| crystal | symmetry | functional | result |
|---|---|---|---|
| C8H24Br2N4 | No. 14 | r²SCAN+rVV10 | calculated E_gap 5.25 eV |
| MoMn4Ru | F-43m | r²SCAN | imaginary part of the interband dielectric function at 0.5 eV 85; imaginary part of the interband dielectric function at 0.75 eV 54; imaginary part of the interband dielectric function at 1 eV 46; imaginary part of the interband dielectric function at 1.25 eV 42; imaginary part of the interband dielectric function at 1.5 eV 43; imaginary part of the interband dielectric function at 2 eV 31 |
| Cu5Rh2 | No. 15 | r²SCAN | volume 12.2 A^3/atom |
| Bi4Se7Sn | No. 164 | r²SCAN+rVV10 | density-of-states mass of conduction electrons 0.24 m₀; 300 K effective density of conduction-band states NC 2.9e+18 cm⁻³; energy separation to the next conduction band 0.09 eV; hole effective mass mh* 0.71 m₀; hole DOS mass mdh 0.64 m₀; Nv at 300 K 1.3e+19 cm⁻³ |
| Cu2AuZn5 | Fmmm | r²SCAN | mean Bader charge on copper atoms -0.13 e; mean Bader charge on gold atoms -0.88 e; mean Bader charge on zinc atoms 0.23 e |
| Au3Sc4Zn | No. 166 | r²SCAN | hyperbolic bandwidth 0.00 eV; interband ε2 averaged over 800–2500 nm 27 |
| Ca2N2Zn | No. 12 | r²SCAN | electron effective mass at 11° from the normal to the bc plane 0.23 m₀; effective electron mass at 11° to the c direction 0.29 m₀; electron effective mass along b 0.50 m₀ |
| BaSe3SrZn | No. 62 | r²SCAN+rVV10 | calculated direct band gap 2.29 eV |
| NpS4Tl4 | No. 12 | HSE06 | calculated E_gap 1.60 eV |
| NiAl3 (nickel trialuminide) | No. 63 | r²SCAN | volume 14.4 A^3/atom |
| AuHfZn2 | No. 123 | r²SCAN | absorption cross section per particle volume (C_abs/V) for a small sphere immersed in water, 400 to 700 nm 24 μm²/μm³; absorption cross section per particle volume (C_abs/V) for a small sphere immersed in water, 700 to 1350 nm 5.3 μm²/μm³ |
| Ga3MgRh4Sr2 | No. 115 | r²SCAN | mean Bader charge on strontium atoms 1.39 e; mean Bader charge on magnesium atoms 1.49 e; mean Bader charge on rhodium atoms -1.18 e; mean Bader charge on gallium atoms 0.15 e |